r²SCAN+U+rVV10 gives the thallium strontium iron chloride TlSrFeCl₅ [C2/c, No. 15] a ΔE_f of -1.74 eV per atom.
r2SCAN predicts that Ti2ZnN [P63/mmc] has an interband ε_2 at 3 eV of 14 and an interband ε_2 at 5 eV of 11.
r²SCAN+U predicts that the bismuth chromium titanium oxide BiCrTiO₆ [P4₂nm, No. 102] has a n(Ti 3d) per atom summed over filled states of 1.8, a band center ε_3d − E_VBM of occupied Ti states of -4.09 eV, a n(O 2p) per atom summed over filled states of 4.9 and a band center ε_2p − E_VBM of occupied O states of -3.32 eV.
r2SCAN predicts that the La-Ni-In compound La₂NiIn₁₀ [I4/mmm, No. 139] has a real relative permittivity (n² − k²) at 633 nm of -6.4 and an optical dielectric constant (imaginary part, 633 nm) of 27.
r2SCAN predicts that CaMg2CuAu4 [R-3m] has a Fermi-level density of states of 0.29 per eV per atom.
GW (G0W0@r²SCAN) gives PbBiO(PO₄) [P-1, No. 2] a calculated E_g of 5.41 eV.
r²SCAN+rVV10 predicts that C₃H₇NS [P2₁2₁2₁, No. 19] has a mean Bader basin volume V_Bader of C of 9.6 Å³, a mean Bader basin volume V_Bader of H of 6.2 Å³, a mean Bader basin volume V_Bader of N of 11.3 Å³ and a mean Bader basin volume V_Bader of S of 31.1 Å³.
r2SCAN predicts that Ta3Mo3B4 [Amm2] has a mean Bader basin volume V_Bader of Ta of 12.3 Å³, a mean Bader basin volume V_Bader of Mo of 14.0 Å³ and a mean Bader basin volume V_Bader of B of 10.1 Å³.